First-principles data

crystal  symmetry  case  theory  remark  result
perovskite-phase BaTiO3 with Sn occupying 5 of the Ti sites in 8 formula units  -  1 SQS cell, stress = 0  DFT (PBEsol)  not checked against measurements  E_form from 0.375 perovskite-type BaTiO3 and 0.625 perovskite-type BaSnO3 -2.5 meV per formula unit
Au  Fm-3m  free-standing [111] NW (diameter 1.31 nm), 55 atoms per period  r2SCAN meta-GGA  -  average bond length change upon relaxation from the ideal cut -0.7 %; max. NW cross-sectional width (nucleus to nucleus) 11.6 Å